Crystal & Symmetry & System & Theory & Remark & Density of states within about 0.4 eV of the Fermi level [states/eV per atom] \\
\hline
ordered Sn0.375Si0.625 & R3m, No. 160 & under +1.6% of biaxial strain in the (0001) plane & DFT (LDA) & - & 0.072 \\
A15 Ti3Ir & - & Ti_{Ir} (q = 0) center, 32-atom cell & rev-vdW-DF2 & doubtful: the average over energy may be far from the value at the Fermi level itself, and can even change the other way & 1.376 \\
VWSi & P-62m, No. 189 & - & LAK & - & 0.481 \\
Ag4Al & R-3m, No. 166 & In_{Ag} center (next to 9 Ag and 3 Al), 6.25% In & r²SCAN+D3(BJ) & - & 0.280 \\
Ta4C3Si & P6_3/mmc, No. 194 & - & DFT-PBEsol & - & 0.370 \\
RhPtO4 & Cmmm, No. 65 & Vac_{O} (q = 0) center (next to 2 Pt and 1 Rh), 24-atom cell & DFT (LDA) & - & 0.657 \\
ordered PdSe1.25S0.75 & R3, No. 146 & - & DFT-PBE & doubtful: the average over energy may be far from the value at the Fermi level itself, and can even change the other way & 0.562 \\
LiSr4Mg & I422, No. 97 & - & DFT-PBEsol & - & 1.130 \\